Formula	Space group	Functional	Result
InAl4AsSb2P2	No. 44	HSE	calculated VBM–CBM gap 1.45 eV
barium strontium niobium oxide Ba3SrNb2O9	No. 164	HSE	calculated widest DOS gap near the Fermi level EF 4.566 eV; calculated HOMO-LUMO energy gap ΔEHL 4.566 eV